First-principles data

1. Y2C3N6 (space group C2/m), Ag substituting for Y, 1 in 6: HSE06 (remark: doubtful: it includes the strain energy of another functional's geometry) substitution energy 10.26 eV
2. Ga2SbBi (space group P-4m2), P substituting for Bi, 1 in 8: r2SCAN substitution energy -0.60 eV
3. MgZrPtPd (space group #216), substitutional Zn on the Mg site, 1 in 8: OFR2 (remark: doubtful: it includes the strain energy of another functional's geometry) substitution energy 0.35 eV
4. YbBi2O4I (space group #123), substitutional S on the O site, 1 in 16: GAM (remark: doubtful: it includes the strain energy of another functional's geometry) substitution energy 2.75 eV
5. Ba3Sc2ZrO9 (space group #164), substitutional Lu on the Sc site, 1 in 4: optB86b-vdW (remark: doubtful: it includes the strain energy of another functional's geometry) substitution energy 0.35 eV
6. Zr6N5 (space group C2/m), O substituting for N (site 1 of 3), 1 in 15: r2SCAN+D3(BJ)-ATM (remark: doubtful: it includes the strain energy of another functional's geometry) substitution energy -1.22 eV
7. Pd5InGe (space group #123), substitutional Ag on the Pd site (12-fold site), 1 in 20: r2SCAN+SOC (remark: doubtful: it includes the strain energy of another functional's geometry) substitution energy 0.31 eV
8. Mg2ZrIr3 (space group P2/m), Ti substituting for Zr, 1 in 8: HSE06 (remark: doubtful: it includes the strain energy of another functional's geometry) substitution energy 0.01 eV
9. ScPt2Zn3 (space group #191), substitutional Ta on the Sc site, 1 in 6: PBEsol substitution energy 1.86 eV
10. CuSbF6 (space group Fm-3m), Sn substituting for Sb, 1 in 4: PBEsol substitution energy -0.93 eV
11. Cu2HgSnS4 (space group I-42m), Zn substituting for Hg, 1 in 4: PET-OMAD-S (machine-learned potential) substitution energy -1.16 eV
12. Ni3Au3Te8 (space group #166), substitutional Cu on the Au site (6-fold site), 1 in 6: SOGGA substitution energy -0.04 eV